DFT results

crystal & space group & method & remark & net spin moment [Bohr magnetons per atom] \\
\hline
In4 P4 S1 Zn1 & R3m & r2SCAN meta-GGA & - & 0.0 \\
NiPt7 & Fm-3m & r2SCAN meta-GGA & - & 0.0 \\
Sb1 Se7 Sn4 & Cm & r2SCAN+rVV10 & - & 0.0 \\
Au8 Br8 Cr1 Cs8 I15 & P1 & r2SCAN+rVV10 & the magnetic order is undecided & 0.1 \\
CsPdTe (cesium palladium telluride) & C2/m & r2SCAN meta-GGA & - & 0.0 \\
Ba24Te15SeO72 & P3m1 & r2SCAN meta-GGA & - & 0.0 \\
beta-SrCN2 & R-3m & r2SCAN meta-GGA & - & 0.0 \\
Ni₂NbSb (nickel niobium antimonide) & Fm-3m & r2SCAN meta-GGA & - & 0.0 \\
TiNbN₂ (titanium niobium nitride) & P6₃/mmc & r2SCAN meta-GGA & the magnetic order is undecided & 0.0 \\
CrVO4-type indium phosphate & - & r2SCAN meta-GGA & - & 0.0 \\
Ag₄Hg₃Sn₂Se₉ (silver mercury tin selenide) & P1 & r2SCAN meta-GGA & - & 0.0 \\
CaMg8Pd4 & I4/mmm & r2SCAN meta-GGA & - & 0.0 \\